Crystal & Case & Method & Remark & Result \\
\hline
oxygen vacancy near the a-SiO$_{2}$/a-InGaZnO$_{4}$ interface & 1.3 Å into the amorphous InGaZnO4 from interface 1, total charge 0, reaction: the O vacancy + H2 → 2 H on its cations & RPBE + transition-state theory with a kT/h prefactor & one path at one site in one model; not checked against measurements & log₁₀ of the forward reaction rate (s⁻¹) including zero-point energy at 125 °C 5.9; log₁₀ of the forward reaction rate (s⁻¹) including zero-point energy at 400 °C 9.0; zero-point-corrected log10 of the reverse reaction rate in s⁻¹ at 125 °C 6.9; zero-point-corrected log10 of the reverse reaction rate in s⁻¹ at 400 °C 9.6 \\
(001) silicon with a SiO$_{2}$ overlayer & Si dangling bond (backed by three Si, a model of the Pb1 centre) near the interface, 0.6 Å into the Si from interface 2, total charge 0, reaction: Si-H + H′2 → Si-H′ + HH′ & r²SCAN+rVV10 + transition-state theory with a kT/h prefactor & one path at one site in one model; the same calculation in HSE06 missed its lab check & log₁₀ of the forward reaction rate (s⁻¹) including zero-point energy at 125 °C -18.4; log₁₀ of the forward reaction rate (s⁻¹) including zero-point energy at 400 °C -5.4; zero-point-corrected log10 of the reverse reaction rate in s⁻¹ at 125 °C -20.9; zero-point-corrected log10 of the reverse reaction rate in s⁻¹ at 400 °C -6.8 \\
oxygen vacancy near the a-Al$_{2}$O$_{3}$/a-InGa$_{3}$Zn$_{2}$O$_{8}$ interface & 1.7 Å into the amorphous InGa3Zn2O8 from interface 2, total charge +1, reaction: H in the O vacancy → the vacancy + H on a nearby anion & HISS + transition-state theory with a kT/h prefactor & one path at one site in one model; an end point may not be fully relaxed; not checked against measurements & log₁₀ of the forward reaction rate (s⁻¹) including zero-point energy at 125 °C -10.7; log₁₀ of the forward reaction rate (s⁻¹) including zero-point energy at 400 °C -0.8 \\
host-network oxygen near the interface of a-InGaZn$_{4}$O$_{7}$ covered by a-HfO$_{2}$ & 2.0 Å into the amorphous InGaZn4O7 from interface 2, total charge +1, reaction: O-H → H on another O, sought towards the channel's middle & HSE06 + transition-state theory with a kT/h prefactor & one path at one site in one model; the reactants have a lower arrangement; not checked against measurements & log₁₀ of the forward reaction rate (s⁻¹) including zero-point energy at 125 °C 3.0; log₁₀ of the forward reaction rate (s⁻¹) including zero-point energy at 400 °C 7.3 \\
O vacancy near the interface of a HfO$_{2}$ and SiO$_{2}$ bilayer on Si(001), HfO$_{2}$ outermost & 0.3 Å into the Si from interface 1, the upper (001) face of Si against SiO2, total charge 0, reaction: Si-Si + NH3 → Si-NH2 + H-Si & HSE06 + transition-state theory with a kT/h prefactor & one path at one site in one model; not checked against measurements & log₁₀ of the forward reaction rate (s⁻¹) including zero-point energy at 125 °C -33.7; log₁₀ of the forward reaction rate (s⁻¹) including zero-point energy at 400 °C -14.4; zero-point-corrected log10 of the reverse reaction rate in s⁻¹ at 125 °C -3.3; zero-point-corrected log10 of the reverse reaction rate in s⁻¹ at 400 °C 3.6 \\
dangling bond on an N atom bonded to three Ga, near SiO$_{2}$/polar-GaN interfaces & 0.9 Å into the GaN from interface 2, the N face, (000-1), of GaN against SiO2, total charge 0, reaction: N• + H2 → N-H + H & r²SCAN+rVV10 + transition-state theory with a kT/h prefactor & one path at one site in one model; a higher saddle may be missing; not checked against measurements & log₁₀ of the forward reaction rate (s⁻¹) including zero-point energy at 125 °C -2.0; log₁₀ of the forward reaction rate (s⁻¹) including zero-point energy at 400 °C 4.3; zero-point-corrected log10 of the reverse reaction rate in s⁻¹ at 125 °C -6.6; zero-point-corrected log10 of the reverse reaction rate in s⁻¹ at 400 °C 1.6 \\
Si dangling bond with threefold C back-bonding near the nitrided SiO$_{2}$/4H-SiC interfaces on the polar c-plane faces & 0.7 Å into the 4H-SiC from interface 1, the Si face, (0001), of 4H-SiC against nitrided SiO2, total charge 0, reaction: Si• + H2O → Si-OH + H & HISS + transition-state theory with a kT/h prefactor & one path at one site in one model; the bonds that change differ from those named; not checked against measurements & log₁₀ of the forward reaction rate (s⁻¹) including zero-point energy at 125 °C 2.1; log₁₀ of the forward reaction rate (s⁻¹) including zero-point energy at 400 °C 6.8; zero-point-corrected log10 of the reverse reaction rate in s⁻¹ at 125 °C -1.4; zero-point-corrected log10 of the reverse reaction rate in s⁻¹ at 400 °C 4.7 \\
near-interface Ga dangling bond backed by three N, Al$_{2}$SiO$_{5}$ on GaN(0001) & 0.9 Å into the GaN from interface 1, the Ga face, (0001), of GaN against Al2SiO5, total charge 0, reaction: Ga• + H2 → Ga-H + H & HISS + transition-state theory with a kT/h prefactor & one path at one site in one model; the released atom ends up bonded, not free; not checked against measurements & log₁₀ of the forward reaction rate (s⁻¹) including zero-point energy at 125 °C 7.2; log₁₀ of the forward reaction rate (s⁻¹) including zero-point energy at 400 °C 9.8 \\
(001) silicon with a Si$_{4}$O$_{5}$N$_{2}$ overlayer & Si dangling bond (backed by three Si, a centre of the Pb family) near the interface, 0.9 Å into the Si from interface 1, total charge +1, reaction: among the atoms of Si-H + H in a bond of the channel, a step that breaks Si-H and Si-H and forms Si-Si and H-H & HSE06 + transition-state theory with a kT/h prefactor & one path at one site in one model; a more direct path may be much lower; the H2 is bound to the site; this method missed its lab check & log₁₀ of the forward reaction rate (s⁻¹) including zero-point energy at 125 °C 0.6; log₁₀ of the forward reaction rate (s⁻¹) including zero-point energy at 400 °C 5.9 \\
O vacancy near the interface of a Hf$_{0.5}$Zr$_{0.5}$O$_{2}$ and SiO$_{2}$ bilayer on Si(001), Hf$_{0.5}$Zr$_{0.5}$O$_{2}$ outermost & 1.1 Å into the amorphous Hf0.5Zr0.5O2 from interface 2, the first interface of SiO2 with Hf0.5Zr0.5O2, total charge +1, reaction: H in the O vacancy → the vacancy + H on a nearby anion & HISS + transition-state theory with a kT/h prefactor & one path at one site in one model; not checked against measurements & log₁₀ of the forward reaction rate (s⁻¹) including zero-point energy at 125 °C -28.7; log₁₀ of the forward reaction rate (s⁻¹) including zero-point energy at 400 °C -11.5; zero-point-corrected log10 of the reverse reaction rate in s⁻¹ at 125 °C 6.4; zero-point-corrected log10 of the reverse reaction rate in s⁻¹ at 400 °C 9.3 \\
a Si dangling bond (backed by two Si and one Ge) near the interface of SiO2 on Si0.5Ge0.5(001) strained to Si & 0.8 Å into the Si0.5Ge0.5 from interface 2, total charge 0, reaction: Si• + H2 → Si-H + H & HSE06 + transition-state theory with a kT/h prefactor & one path at one site in one model; the released atom ends up bonded, not free; this method missed its lab check & log₁₀ of the forward reaction rate (s⁻¹) including zero-point energy at 125 °C 1.1; log₁₀ of the forward reaction rate (s⁻¹) including zero-point energy at 400 °C 6.1 \\
oxygen vacancy near the a-Al$_{2}$O$_{3}$/a-In$_{3}$GaZn$_{2}$O$_{8}$ interface & 5.1 Å into the amorphous Al2O3 from interface 2, total charge 0, reaction: the O vacancy + H2 → 2 H on its cations & r²SCAN + transition-state theory with a kT/h prefactor & one path at one site in one model; not checked against measurements & log₁₀ of the forward reaction rate (s⁻¹) including zero-point energy at 125 °C 2.2; log₁₀ of the forward reaction rate (s⁻¹) including zero-point energy at 400 °C 6.8; zero-point-corrected log10 of the reverse reaction rate in s⁻¹ at 125 °C -6.0; zero-point-corrected log10 of the reverse reaction rate in s⁻¹ at 400 °C 2.0 \\